optPBE-vdW run on Pd3In (space group Pm-3m), Sb substituting for In, 1 in 8 finished: energy of substitution = -0.03 eV
SevenNet-l3i5 (machine-learned potential) run on orthorhombic TiPdSi (space group Pnma), silver at the palladium position, on 1 of 8 sublattice sites finished: energy of substitution = 1.63 eV
r²SCAN run on trigonal Sr3Mg2Cu2As4 (space group P-3m1), scandium at the magnesium position, on 1 of 8 sublattice sites finished: energy of substitution = 0.00 eV
PBEsol run on Mg2HfPd9 (space group P4/mmm), Zn substituting for Mg, 1 in 4 finished: energy of substitution = 0.62 eV
HSE06 run on orthorhombic TaV2Si6 (space group C222), tungsten at the tantalum position, on 1 of 4 sublattice sites finished: energy of substitution = 0.40 eV
r²SCAN run on monoclinic pentavanadium octasulfide (V5S8) (space group C2/m), zirconium at the vanadium position (site 1 of 3), on 1 of 10 sublattice sites finished: energy of substitution = -2.14 eV
r²SCAN run on monoclinic ScInN2 (space group C2/c), carbon at the nitrogen position (next to 3 In and 3 Sc), on 1 of 16 sublattice sites finished: energy of substitution = 3.61 eV
HSE06 run on tetragonal HfNi2Si2 (space group I4/mmm), gallium at the nickel position, on 1 of 10 sublattice sites finished: energy of substitution = 1.39 eV
HSE06 run on trigonal Al4PAsSb2 (space group P3m1), indium at the aluminum position (next to 1 As and 3 Sb), on 1 of 36 sublattice sites (remark: doubtful: it includes the strain energy of another functional's geometry) finished: energy of substitution = 0.56 eV
PBEsol run on monoclinic La3LuO6 (space group Pm), sulfur at the oxygen position (site 1 of 6), on 1 of 18 sublattice sites (remark: doubtful: it relaxed to a cell whose proportions differ from the given one's by over 8%) finished: energy of substitution = 2.67 eV
PBEsol run on tetragonal Y2VPO8 (space group I-4m2), sulfur at the oxygen position (next to 1 P), on 1 of 24 sublattice sites finished: energy of substitution = 4.19 eV
r²SCAN run on tetragonal Cu3SiTe4 (space group I-42m), cobalt at the copper position (site 2 of 2), on 1 of 12 sublattice sites finished: energy of substitution = 0.24 eV
PBEsol run on cubic MgLaCuZn (space group F-43m), calcium at the magnesium position, on 1 of 8 sublattice sites (remark: doubtful) finished: energy of substitution = 0.35 eV
r²SCAN run on rhombohedral HgRhF6 (space group R-3), antimony at the mercury position, on 1 of 4 sublattice sites (remark: doubtful) finished: energy of substitution = -3.04 eV
r²SCAN run on trigonal InAl5N5As (space group P3m1), tin at the indium position, on 1 of 4 sublattice sites finished: energy of substitution = 0.59 eV
PET-OMAD-S (machine-learned potential) run on tetragonal CaRhGe3 (space group I4mm), zirconium at the calcium position, on 1 of 5 sublattice sites finished: energy of substitution = 0.95 eV
PET-OMat-S+D3(BJ) (machine-learned potential) run on Cd3HgTe4 (space group I-42m), Sb substituting for Cd (site 2 of 2), 1 in 15 finished: energy of substitution = 1.68 eV
PBEsol run on CaWO4 (space group I41/a), Bi substituting for Ca, 1 in 8 finished: energy of substitution = 6.46 eV
MACE-MPA-0 (machine-learned potential) run on tetragonal Ga4GeSb2Se (space group I-42m), tin at the antimony position, on 1 of 10 sublattice sites finished: energy of substitution = 0.52 eV
LDA run on tetragonal zirconium monosulfide (ZrS) (space group P4/nmm), bismuth at the zirconium position, on 1 of 16 sublattice sites (remark: doubtful: it includes the strain energy of another functional's geometry) finished: energy of substitution = 4.02 eV
r²SCAN+rVV10 run on hexagonal Mn3Ge, sodium at the manganese position, on 1 of 18 sublattice sites finished: energy of substitution = 1.35 eV
HSE06 run on Nb5Ge2Sb (space group Fmmm), Cd substituting for Sb, 1 in 4 finished: energy of substitution = 1.39 eV
LDA run on φ-Mn3Al10, zinc at the manganese position, on 1 of 6 sublattice sites (remark: doubtful: it includes the strain energy of another functional's geometry) finished: energy of substitution = 1.25 eV
r²SCAN+SOC run on hexagonal Mg3Pt3Zn2 (space group P63/mcm), aluminum at the zinc position, on 1 of 8 sublattice sites (remark: doubtful: it includes the strain energy of another functional's geometry) finished: energy of substitution = -0.77 eV
r²SCAN run on HfSn2PtSe8, antimony at the tin position (site 2 of 2) in a sheet, on 1 of 6 sublattice sites finished: energy of substitution = 0.89 eV
N12 run on rhombohedral barium metatitanate, sodium at the barium position, on 1 of 9 sublattice sites (remark: doubtful: it includes the strain energy of another functional's geometry) finished: energy of substitution = 4.64 eV
MS0 run on In2Ga3Sb5 (space group F222), Sn substituting for Sb (next to 4 Ga and 2 Sb), 1 in 15 (remark: doubtful: it includes the strain energy of another functional's geometry) finished: energy of substitution = 0.03 eV
GAM run on monoclinic wolframite-type cupric tungstate, yttrium at the tungsten position, on 1 of 4 sublattice sites (remark: not the ground state; doubtful: it includes the strain energy of another functional's geometry) finished: energy of substitution = 1.61 eV
PBEsol run on SrP3 (space group C2/m), Sn substituting for P (site 2 of 4), 1 in 24 (remark: doubtful) finished: energy of substitution = 0.67 eV
PBEsol run on orthorhombic LaZn2GaGe (space group Cmme), aluminum at the germanium position, on 1 of 6 sublattice sites finished: energy of substitution = 0.42 eV
LDA run on orthorhombic Ca2In8Sn (space group Cmmm), lead at the indium position (site 3 of 3), on 1 of 24 sublattice sites (remark: doubtful: it includes the strain energy of another functional's geometry) finished: energy of substitution = 0.10 eV
vdW-DF-cx run on inverse trirutile WV2O6, selenium at the vanadium position, on 1 of 8 sublattice sites (remark: doubtful: it includes the strain energy of another functional's geometry) finished: energy of substitution = 7.56 eV